compound, symmetry, observed, theory, bulk modulus B0 [GPa]
Ca2OSiSr, "P4/mmm, No. 123", -, r2SCAN, 61
KTlF4, P31, -, r2SCAN, 55
ordered Mg0.2Cd0.8S, "I-4, No. 82", -, r2SCAN+rVV10, 62
AsScSe, "I4/mmm, No. 139", -, r2SCAN, 90
Ir4PtGa5, P4/mmm, -, r2SCAN, 230
Bi2CaO6Sc, "R3, No. 146", -, r2SCAN, 113
As4Ni2Pd2TiZr2, "Pm, No. 6", -, r2SCAN, 140
Mn2NiO8, "P-3, No. 147", -, r2SCAN+U+rVV10, 26
Ca2Ge3Pt4Ti, "P-4m2, No. 115", -, r2SCAN, 129
B2Fe5Si, "I4/mcm, No. 140", -, r2SCAN, 205
Ba4Pd3, "R-3m, No. 166", -, r2SCAN, 29
La2Fe2O3S2, I4/mmm, -, r2SCAN, 94
Ru3Ta2Ti, "P4/mmm, No. 123", -, r2SCAN, 254
Bi3O5, P-1, -, r2SCAN, 70
Na4PbO4, P-1, -, r2SCAN, 50
descloizite (lead zinc vanadate hydroxide), -, -, r2SCAN, 87
MgGeO3, Pbca, "MgGeO3 (ilmenite structure, R-3): bulk modulus = 187 GPa (isothermal, pressure derivative assumed 4, static compression)", r2SCAN, 118
kotulskite (PdTe), P63/mmc, -, r2SCAN, 105
GeS2Se2Sr2, "P2_1/m, No. 11", -, r2SCAN+rVV10, 39
CaMgZn, P4/nmm, -, r2SCAN, 37
ScVO3, R-3, -, r2SCAN+U, 203
AuPdRhSn, "Pmmm, No. 47", -, r2SCAN, 173
As2Cs2Pd, "Cmcm, No. 63", -, r2SCAN+rVV10, 23
dipotassium pentafluoroaluminate, "P4/mmm, No. 123", -, r2SCAN, 31